Calculations on K2HgO2 (I4/mmm) (-1% uniaxial strain along [110]) with PET-OMat-S (machine-learned potential) yield an energy relative to the unstrained structure of 0.262 meV atom⁻¹ and a stress along the uniaxial loading direction (positive for tension) of -0.377 GPa.
With PBEsol, we obtain for MgGeTi₂O₆ (R3, no. 146) ((11-20) plane strained biaxially by +1.5%) an energy relative to the unstrained structure of 2.575 meV atom⁻¹ and an avg. in-plane stress (+ = tension) of 2.718 GPa.
Calculations on Li3Ni3AgO8 (R-3m) (+3% biaxial strain in the (0001) plane, other dimensions held) with SevenNet-l3i5 (machine-learned potential) yield an energy relative to the unstrained structure of 12.13 meV atom⁻¹ and an avg. in-plane stress (+ = tension) of 6.236 GPa.
Calculations on Al₄GaP₃As₂ (Imm2, no. 44) ((001) plane strained biaxially by +1%) with CHGNet 0.3.0 (machine-learned potential) yield an energy relative to the unstrained structure of 0.661 meV atom⁻¹ and an avg. in-plane stress (+ = tension) of 0.457 GPa.